1. HfW2O8 (C2/c): r2SCAN+rVV10 modulus of rigidity 54 GPa, modulus of elasticity 142 GPa
2. LaKTe₂ (R3̄m, rhombohedral): phonons at Γ and the response to a field (r2SCAN+rVV10) εs (AMSET input) 11.6, effective polar optical phonon energy 20 meV